## NaBaSrO₆I [F4̄3m, cubic]
MACE-MPA-0 (machine-learned potential) results
θ_D from the mean sound velocity: 392.5 K